Within ωB97X-D3(BJ), gas-phase HF activation by Ni(CO)₃ through oxidative addition to yield NiHF(CO)₃ is found to have a Hirshfeld charge of Ni in the first reactant of -0.04 e, a F–H bond length (reacting bond, second reactant) of 0.93 Å, a second-reactant Mayer bond order for the F–H bond that undergoes reaction of 0.97 and a q_Hirshfeld(F) in reactant 2 of -0.22 e.